Computed values

| Formula | Symmetry | System | Theory | Remark | Result |
|---|---|---|---|---|---|
| GeSi$_{2}$O$_{6}$ | C222 | (001) in-plane biaxial strain of +0.8% | rigid-ion Morse (force field) | - | volume 15.0 Å³/atom |
| sulfur dioxide | Aea2 | - | GLLB-SC | - | reciprocal of the direction-averaged inverse hole effective mass 2.369 m_0 |
| CaHgAs | C2/m | - | r2SCAN meta-GGA | - | formation enthalpy -0.79 eV per atom |
| InCu$_{2}$Sb | P2$_{1}$/m | - | r2SCAN meta-GGA | - | near-Fermi-level density of states (DOS, window half-width ≈ 0.2 eV) 0.296 states/eV per atom |
| C10H12N2O8S2 | P-1 | at 2 GPa | MGGAC | - | computed smallest direct gap 4.298 eV |
| Cd$_{7}$Sn$_{2}$ | P$\bar{3}$1m | - | MACE-MPA-0 (machine-learned potential) | - | elastic constant C$_{44}$ 8.86 GPa; Poisson's ratio (Voigt–Reuss–Hill average) 0.452; polycrystalline longitudinal elastic wave velocity v$_{l}$ 2.295 km/s; transverse sound velocity v$_{t}$ of the polycrystalline aggregate 0.681 km/s; Debye characteristic temperature from elastic data 79.64 K |
| YSc$_{2}$GaN$_{4}$ | P1 | P1-ordered, unlike-pair fraction 50% | DFT (PBEsol) | doubtful: it relaxed to a cell whose proportions differ from the given one's by over 8% | volume 11.7 Å³/atom |
| In$_{5}$GaP$_{6}$ | P3m1 | - | r2SCAN+D4 | doubtful: it includes the strain energy of another functional's geometry | formation enthalpy -0.36 eV per atom |
| MgTiZnGa | Pmmm | - | r2SCAN meta-GGA | - | near-Fermi-level density of states (DOS, window half-width ≈ 0.2 eV) 0.426 states/eV per atom; average band velocity magnitude at E$_{F}$ 4.607 10⁵ m/s |
| Na2IrBr5 | P4/mmm | - | DFT (PBEsol) | - | formation enthalpy -0.87 eV per atom |
| C$_{14}$H$_{4}$Se$_{12}$ | P$\bar{1}$ | - | rVV10 | - | formation enthalpy 0.46 eV per atom |
| BaSrZr$_{2}$O$_{6}$ | Imm2 | uniaxial strain ∥ [100]: +2% | rSCAN | - | computed band gap E$_{g}$ 3.94 eV |
| NbVRu$_{3}$Pb$_{2}$ | R3m | - | DFT-LDA | - | near-Fermi-level density of states (DOS, window half-width ≈ 0.2 eV) 0.189 states/eV per atom |
| HfTi$_{3}$Ge$_{2}$ | P$\bar{3}$m1 | - | MS-B86bl | doubtful: the average over energy may be far from the value at the Fermi level itself, and can even change the other way | near-Fermi-level density of states (DOS, window half-width ≈ 0.4 eV) 0.689 states/eV per atom |
| mercuric chloride | Cmc2$_{1}$ | - | r2SCAN+rVV10 | doubtful | reciprocal of the direction-averaged inverse hole effective mass 2.869 m_0 |
| AuPF$_{6}$ | F$\bar{4}$3m | - | r2SCAN meta-GGA | - | electron effective mass m* 0.61 m_0 |